| Formula | Space group | Case | Theory | Result |
|---|---|---|---|---|
| Hf$_2$NiGa$_3$(010) surface | Cm | no spin | r2SCAN | vacuum work function 4.46 eV |
| wolframite-type MnMoO4 | P2/c | - | r2SCAN+U | spin-spiral stabilization energy relative to the most stable collinear configuration 0.0 meV per magnetic atom; fractional lowering of the spin-twist energy by competing exchange 60 %; canting angle from collinear alignment of the spin spiral's closest spins that rotate relative to each other 0.00 °; spin-spiral rotation angle per unit length 0 ° per nm |